Calculated properties

formula & symmetry & system & theory & remark & result \\
\hline
gas-phase dissociative ionization e⁻ + TiCl(OEt) → TiCl + OEt⁺ (rearranged) + 2 e⁻ & - & - & B2GP-PLYP-D3(BJ)//ωB97X-D3(BJ) & not checked against measurements & thermochemical threshold energy at 0 K 11.24 eV \\
WC & P-6m2 & - & RPBE on rescaled r2SCAN geometries & not checked against measurements & bulk ballistic conductance per area at 300 K (along [11-20]) 0.275 ×10¹⁵ S/m² \\
interstitial O in a stack of amorphous Al2O3 between W(110) electrodes & - & 1.5 Å from the electrode's outer plane at interface 2, 8.8×10¹³ per cm² & DFT (r2SCAN) & one site in one model; not checked against measurements & formation energy at the electrode's Fermi level (against O2 molecules) -4.34 eV \\
wurtzite ZnO with 8.33% Ca on the cation sublattice & - & single-domain (0001) epitaxial film, +3% biaxial strain, alloy modeled by one Zn₄₄Ca₄O₄₈ SQS & DFT (LDA) & not checked against measurements & elastic constant C11 201 GPa; elastic constant C12 120 GPa; elastic constant C13 107 GPa; elastic constant C33 149 GPa; elastic constant C44 44 GPa \\
O vacancy in amorphous Ga–Zn–O with a cation ratio Ga:Zn of 5:1 & - & site-averaged value & HISS & a learned potential made the glass; not checked against measurements & lowest single-hop barrier (charge +2, the vacancy moves) 0.80 eV \\
Ge–Ge bond rupture on HF₂⁻ attack in aqueous medium (germanium represented by the cluster GeH₂F–GeH₃) & - & with 3 extra explicit water molecules and 1 M etchant, via an associative route & LC-ωPBE-D3(BJ)/SMD//B3LYP-D4 & this method missed its lab check & Gibbs energy of the reactant complex relative to the separated reactants (25 °C) 30.8 kJ/mol; Gibbs energy of the first intermediate relative to the separated reactants (adduct, 25 °C) 31.3 kJ/mol; Gibbs energy of the second transition state relative to the separated reactants (Ge-F forms, Ge-Ge breaks and H transfer, 25 °C) 151.2 kJ/mol; Gibbs energy of the second intermediate relative to the separated reactants (with the bond broken and a new group on the center, 25 °C) 138.8 kJ/mol; Gibbs energy of the third transition state relative to the separated reactants (H transfer, 25 °C) 135.7 kJ/mol; Gibbs energy of the product complex relative to the separated reactants (25 °C) 6.3 kJ/mol \\
gas-phase reaction ZnMe(NHiPr) → ZnMe + NHiPr & - & - & a collision-limit estimate on PBE0-D3(BJ) & not checked against measurements & log10 of an upper bound on the high-pressure rate constant in s⁻¹ (200 °C) -16.2; log10 of an upper bound on the high-pressure rate constant in s⁻¹ (300 °C) -10.1; log10 of an upper bound on the high-pressure rate constant in s⁻¹ (400 °C) -5.9 \\
monomeric trimethylaluminum on bare InAs(110) & - & adsorbed without dissociation, 0.64/nm² & RPBE-D3//r2SCAN+rVV10 & the same calculation in r2SCAN+rVV10 missed its lab check; counts from the monomer, though the vapour can be largely dimers & adsorption energy (negative if bound) -0.97 eV \\